Compound  Space group  System  Method  Result  experimental value
face-centered cubic iridium(001) surface  -  slab thickness = 5.8 Å  PBE+rVV10L  mean density of states in a window of roughly ±0.2 eV centred on E_F 1.185 states/eV per atom  -
In4NAs3  R3m  -  r2SCAN  mean density of states in a window of roughly ±0.2 eV centred on E_F 0.079 states/eV per atom  -
Ta2VW3(010) surface  Cmmm  slab thickness = 9.0 Å  PBEsol  mean density of states in a window of roughly ±0.2 eV centred on E_F 0.782 states/eV per atom  -
LiMg2Pt  Fm-3m  (110) surface, 4.5 Å film  WC  mean density of states in a window of roughly ±0.2 eV centred on E_F 0.541 states/eV per atom  -
MnRh  Pm-3m  -  PBEsol  mean density of states in a window of roughly ±0.2 eV centred on E_F 0.787 states/eV per atom; degree of spin polarisation around E_F 76.80 %; maximum local spin moment 3.319 Bohr magnetons  MnRh (tetragonal CuAu (L1_0) type, P4/mmm): ordered moment 2.3 μB (for Mn, 77 K, neutron diffraction)
HfNiSi4(11-20) surface  R-3m  slab thickness = 7.3 Å  PBEsol  mean density of states in a window of roughly ±0.2 eV centred on E_F 0.439 states/eV per atom  -
Cr2In(100) surface  I4/mmm  slab thickness = 9.0 Å  PBEsol  mean density of states in a window of roughly ±0.2 eV centred on E_F 0.765 states/eV per atom  -
PtNi2(100) surface  Immm  slab thickness = 5.3 Å  PBE  mean density of states in a window of roughly ±0.2 eV centred on E_F 1.925 states/eV per atom; degree of spin polarisation around E_F -77.19 %; maximum local spin moment 0.853 Bohr magnetons  -
FeNi2  Pmmm  (110) surface, 8.1 Å film  LDA  mean density of states in a window of roughly ±0.2 eV centred on E_F 1.061 states/eV per atom; degree of spin polarisation around E_F -72.33 %; maximum local spin moment 2.853 Bohr magnetons  -
Pt (platinum)  Fm-3m  (111) surface, slab thickness = 11.5 Å  PBEsol  mean density of states in a window of roughly ±0.2 eV centred on E_F 2.084 states/eV per atom  -
Ru2Pt(001) surface  Immm  slab thickness = 8.3 Å  LDA  mean density of states in a window of roughly ±0.2 eV centred on E_F 1.727 states/eV per atom  -
Heusler TiRu2Al(110) surface  Fm-3m  slab thickness = 8.5 Å  PBE  mean density of states in a window of roughly ±0.2 eV centred on E_F 0.687 states/eV per atom  -
Sr2AuC(001) surface  Cmcm  slab thickness = 5.0 Å  PBEsol  mean density of states in a window of roughly ±0.2 eV centred on E_F 1.469 states/eV per atom  -
TiCo2Hg(110) surface  Fm-3m  slab thickness = 6.4 Å  r2SCAN  mean density of states in a window of roughly ±0.2 eV centred on E_F 0.826 states/eV per atom  -
C49 titanium disilicide(100) surface  Cmcm  slab thickness = 7.0 Å  LDA  mean density of states in a window of roughly ±0.2 eV centred on E_F 0.577 states/eV per atom  -
Ni3Te2(010) surface  P21/m  slab thickness = 7.6 Å  PBE  mean density of states in a window of roughly ±0.2 eV centred on E_F 1.058 states/eV per atom  -
ZrTiGe2(11-20) surface  P-6m2  slab thickness = 5.9 Å  PBE  mean density of states in a window of roughly ±0.2 eV centred on E_F 0.704 states/eV per atom  -
Cu3Au-type Ni3In(111) surface  -  slab thickness = 8.6 Å  PBE  mean density of states in a window of roughly ±0.2 eV centred on E_F 1.117 states/eV per atom; degree of spin polarisation around E_F -53.59 %; maximum local spin moment 0.303 Bohr magnetons  -
SnBi(100) surface  I-4m2  slab thickness = 12.4 Å  PBE  mean density of states in a window of roughly ±0.2 eV centred on E_F 0.519 states/eV per atom  -
η2-AlCu(100) surface  C2/m  slab thickness = 18.7 Å  r2SCAN  mean density of states in a window of roughly ±0.2 eV centred on E_F 0.232 states/eV per atom  -
1T-tantalum disulfide  -  freestanding sheet, 1-layer slab  revPBE  mean density of states in a window of roughly ±0.2 eV centred on E_F 0.492 states/eV per atom  -
LiHg3  P63/mmc  -  vdW-DF-cx  mean density of states in a window of roughly ±0.2 eV centred on E_F 0.290 states/eV per atom  -
L10 titanium aluminide(101) surface  -  slab thickness = 13.9 Å  PBEsol  mean density of states in a window of roughly ±0.2 eV centred on E_F 1.119 states/eV per atom  -
Ti2CTe2  I4/mmm  freestanding sheet, 3 layers thick  r2SCAN+rVV10  mean density of states in a window of roughly ±0.2 eV centred on E_F 0.660 states/eV per atom  -